DFT results

1. rhombohedral ordered Sc0.4In0.4Al0.2N in R3m, No. 160: DFT-PBEsol G_Hill 117.3 GPa, Hill Young's modulus EH 295.7 GPa, elastic constant C11 389.9 GPa, elastic constant C12 130.3 GPa, elastic constant C13 101.4 GPa
2. BaZn2SnGe in Imm2: DFT (r2SCAN) V/N 23.8 Å³ per atom
3. orthorhombic Ca2SnSe2S in Imm2, No. 44: DFT-PBEsol (remark: doubtful) mean electronic dielectric constant ε∞ 10.38, direction-averaged n(0) 3.222
4. tetragonal AuAg3 in I4/mmm, No. 139, -3% biaxial strain parallel to (001), zero out-of-plane strain: EAM (force field) (remark: without LO-TO splitting) highest phonon wavenumber at q = 0 (without LO–TO splitting) 195 cm-1
5. Mg2SiO4 in P-3m1, +1% biaxial strain in the (0001) plane: r2SCAN+D3(BJ)-ATM minimum optical phonon frequency ω_min at the Γ point (imaginary modes negative) 156.9 cm-1, mean electronic dielectric constant ε∞ 2.705, direction-averaged n(0) 1.645, linear birefringence (e-ray index minus o-ray index) 0.021 [expt.: unstrained Mg2SiO4 (forsterite, Pnma): refractive index 1.63 (at 589 nm, single value), size of the birefringence 0.035 (at 589 nm)]
6. L21 FeCo2Ge, uniaxial strain ∥ [110]: -1.2%: DFT (LDA) V/N 11.0 Å³ per atom
7. Cs2Y2S3Te in P3m1: DFT (r2SCAN) electron band mass 0.51 m₀
8. tetragonal Sr2Co2GaGe in P4mm, No. 99: optB86b-vdW mean density of states in a window of roughly ±0.2 eV centred on EF 0.706 states/eV per atom